{"compound": "LaIrAs2", "space_group": "R-3m", "method": "DFT-PBEsol", "average volume per atom [Å³/atom]": 20.0}